Calculations on HfZrMoRh (F-43m) with hybrid DFT (HSE06) yield a lowest q = 0 optical phonon frequency ν_opt (minus sign if imaginary) of 153.5 1/cm.